Computed values

(10-10) surface of wurtzite ZnO, originally clean, then F-substituted (O replaced by 2 F, 6.0 per nm²), recoil ejection of ZnF from the surface, single trajectory, E_recoil = 12.09 eV, ZnF with its bridging ligands kicked collectively along the outward normal, 1 Zn–O + 2 Zn–F + 1 F–Zn bonds to the surface, Zn depth 0.75 Å below the top atom, cell area 1.34 nm², 0 K, leaving fragment = kicked atoms + ligands still attached − any lost by r2SCAN molecular dynamics (remark: may be off, as the trajectory didn't conserve energy well) → force opposing the fragment's departure at 9.93 fs 2.59 eV/Å, force opposing the fragment's departure at 20.69 fs 2.91 eV/Å, force opposing the fragment's departure at 31.98 fs 3.34 eV/Å, force opposing the fragment's departure at 44.39 fs 3.42 eV/Å, force opposing the fragment's departure at 58.72 fs 3.66 eV/Å, force opposing the fragment's departure at 73.52 fs 3.66 eV/Å
reconstructed amorphous SiO2 with OH, plus 2.8 HF per nm², recoil ejection of SiF2 from the surface, 20.83 eV recoil of SiF2 as a whole along the outward surface normal, 2 Si-O bonds to the surface, Si 3.09 Å below the highest atom, 1.45 nm² cell, 0 K, single trajectory, departing fragment = kicked atoms plus any ligands still attached, minus any atoms that broke away by r2SCAN molecular dynamics (remark: a learned potential made the glass) → force opposing the fragment's departure at 6.9 fs 6.41 eV/Å, force opposing the fragment's departure at 13.7 fs 8.54 eV/Å, force opposing the fragment's departure at 22.53 fs 8.21 eV/Å, force opposing the fragment's departure at 32.47 fs 7.19 eV/Å, force opposing the fragment's departure at 45.17 fs 5.18 eV/Å, force opposing the fragment's departure at 63.17 fs 4.43 eV/Å
amorphous HfO2 surface with 6.7 nm⁻² OH, modified by OH→F replacement at 6.7 nm⁻², recoil ejection of HfF from the surface, single trajectory, E_recoil = 25.7 eV, HfF with its bridging ligands kicked collectively along the outward normal, 4 Hf–O + 2 Hf–F + 1 F–Hf bonds to the surface, Hf depth 3.49 Å below the top atom, cell area 1.19 nm², 0 K, leaving fragment = kicked atoms + ligands still attached − any lost by r2SCAN molecular dynamics (remark: a learned potential made the glass) → force opposing the fragment's departure at 98.5 fs 0.88 eV/Å, force opposing the fragment's departure at 118.93 fs 0.43 eV/Å, force opposing the fragment's departure at 139.96 fs 0.72 eV/Å, force opposing the fragment's departure at 161.51 fs 0.48 eV/Å, force opposing the fragment's departure at 185.34 fs 2.42 eV/Å, force opposing the fragment's departure at 208.08 fs 1.52 eV/Å
initially clean Al(111) surface with F at a coverage of 14.5 × 10¹⁴ cm⁻², recoil ejection of AlF from the surface, kick along the outward normal to the group AlF as a whole, which has 1 Al-Al and 4 Al-F bonds to the surface and whose Al lies 1.46 Å below the highest atom, 0.83 nm² cell at 0 K, one trajectory after a recoil of 8.315 eV, the departing fragment being the kicked atoms with any ligands that hung on them, less any that have broken away by r2SCAN molecular dynamics → force opposing the fragment's departure at 134.68 fs 1.68 eV/Å, force opposing the fragment's departure at 170.64 fs 1.11 eV/Å, force opposing the fragment's departure at 222.94 fs -0.39 eV/Å